Computed values

Task: estimate the BEEF-vdW result for a neutral vacancy on the yttrium sublattice (VY) (site 1 of 2) in Y3Pd12In [P4/mmm] (32-atom supercell).
Answer: N(E) within ~0.4 eV of EF 0.711 states/eV per atom

Q: What does WC give for phosphorus replacing nitrogen (PN) (site 3 of 5) in Ga7AlN5As3 [P1] (sublattice concentration 1/10)?
A: The N(E) within ~0.4 eV of EF is 0.085 states/eV per atom.